At the r2SCAN level, WC-prototype TaN as a perfect lattice (minimal cell that admits no slip, under tension along the (0001) plane normal at 0 K, no transverse strain or shear, positive stress means tension) shows a normal stress σ at a strain of 33.75% of 115.0 GPa, a normal stress σ at a strain of 34.5% of 114.7 GPa, a normal stress σ at a strain of 36% of 113.8 GPa, a normal stress σ at a strain of 39% of 110.3 GPa and a normal stress σ at a strain of 42% of 105.5 GPa.
At the r2SCAN level, Ga in place of Al at a Σ5 symmetric tilt grain boundary in FCC Al (boundary plane (210), tilt axis [001]) (32-site bicrystal, 4.0 Å wide at its narrowest, GBs every 15 Å, one Ga atom per 0.18 nm² of GB, strained along the GB normal at 0 K with lateral lattice constants fixed, ε = 0 at the pristine bicrystal length, positive = tensile) (remark: not fully relaxed) shows a normal stress σ at a strain of 18% of 5.2 GPa.
At the PBEsol level, the Σ99 (771)[1-10] symmetric tilt grain boundary in fcc Cu (extension normal to the interface at 0 K, in-plane cell vectors frozen, 66-site bicrystal, minimum width 2.5 Å, interfaces 12 Å apart, 450 eV kinetic energy cutoff, strain relative to the solute-free bicrystal length, tensile stress positive) (remark: a lower structure of the boundary exists) shows a normal stress σ at a strain of 0% of 0.5 GPa, a normal stress σ at a strain of 3% of 6.1 GPa and a normal stress σ at a strain of 6% of 9.9 GPa.
At the PBEsol level, a perfect crystal of C11b MoSi2 (pulled normal to (101) at 0 K with the lateral lattice held and no shear, in its smallest cell, which allows no slip, tension positive) shows a normal stress σ at a strain of 18% of 41.6 GPa, a normal stress σ at a strain of 21% of 42.6 GPa, a normal stress σ at a strain of 22.5% of 42.7 GPa, a normal stress σ at a strain of 23.25% of 42.6 GPa, a normal stress σ at a strain of 24% of 42.5 GPa and a normal stress σ at a strain of 27% of 41.9 GPa.
According to PBEsol, substitutional Tl at the Σ7 (321)[-111] symmetric tilt grain boundary in fcc Au (44-site bicrystal, 5.1 Å wide at its narrowest, GBs every 12 Å, one Tl atom per 0.32 nm² of GB, strained along the GB normal at 0 K with lateral lattice constants fixed, ε = 0 at the pristine bicrystal length, positive = tensile) (remark: not fully relaxed; a rearranged structure's, as it has already given way in part) has a normal stress σ at a strain of 21% of 5.3 GPa.
According to RPBE, N_i at the Σ9(114)[1-10] STGB in bcc Mo (36-site bicrystal, 4.5 Å wide at its narrowest, GBs every 14 Å, one N atom per 0.21 nm² of GB, strained along the GB normal at 0 K with lateral lattice constants fixed, ε = 0 at the pristine bicrystal length, positive = tensile) (remark: not fully relaxed) has a normal stress σ at a strain of 18% of 14.5 GPa.
At the RPBE level, CsCl-prototype NiAl as a perfect lattice (minimal cell that admits no slip, under tension along the (112) plane normal at 0 K, no transverse strain or shear, positive stress means tension) shows a normal stress σ at a strain of 30% of 23.3 GPa and a normal stress σ at a strain of 33% of 23.0 GPa.
At the RPBE level, the [1-210] symmetric tilt grain boundary with (10-13) boundary plane in hcp Ru (extension normal to the interface at 0 K, in-plane cell vectors frozen, 44-site bicrystal, minimum width 2.7 Å, interfaces 13 Å apart, 450 eV kinetic energy cutoff, strain relative to the solute-free bicrystal length, tensile stress positive) (remark: not fully relaxed) shows a normal stress σ at a strain of 12% of 21.5 GPa.